Crystal & Symmetry & Method & a [angstrom] & Unit-cell parameter c [angstrom] & D_calc [g/cc] & ⟨d_NN⟩ [angstrom] & Mean Ge–neighbor distance (6 nearest neighbors) [angstrom] \\
\hline
SnGeO4 & I41md & PBEsol & 6.527 & 6.106 & 6.519 & 1.914 & 1.930 \\